Calculations on CInMgY2 (P4/mmm) with r2SCAN yield an average imaginary part of the interband relative permittivity (800–2500 nm) of 16.
Calculations on Rh2SbSr (R-3m) with r2SCAN yield an average imaginary part of the interband relative permittivity (800–2500 nm) of 22.
With r2SCAN, we obtain for AlPd6Sn (P4/mmm) an average imaginary part of the interband relative permittivity (800–2500 nm) of 34.
With r2SCAN, we obtain for As3Ca2CuPt4 (P-4m2) an average imaginary part of the interband relative permittivity (800–2500 nm) of 20.